With r2SCAN ΔSCF on r2SCAN+rVV10 geometries, we obtain for a C atom (in CO; bonded to O, and to 2 Si of the surface) of reacted CO (inserted into a surface Si-Si bond) on bare Si(111) reconstructed 2×2 with adatoms and rest atoms (surface coverage 0.65 nm⁻²) (remark: not checked against measurements; the real surface's full reconstruction is left out; other products may be lower) an initial-state part of the C 1s shift (relative to C bonded to O in gaseous CO) of -0.04 eV.